Calculated properties

Formula; Symmetry; System; Theory; Remark; Distance from the Er atom to its nearest neighbour, O (charge +1) [Å]; Displacement of the Er atom from the lattice site (charge +1) [Å]; Distance from the Er atom to its nearest neighbour, O (charge 0) [Å]; Displacement of the Er atom from the lattice site (charge 0) [Å]; Distance from the Er atom to its nearest neighbour, O (charge -3) [Å]; Displacement of the Er atom from the lattice site (charge -3) [Å]
WO3; P21/c; Er on W's site; r2SCAN meta-GGA; this charge state isn't settled; 2.10; 0.20; 2.10; 0.45; 2.11; 0.07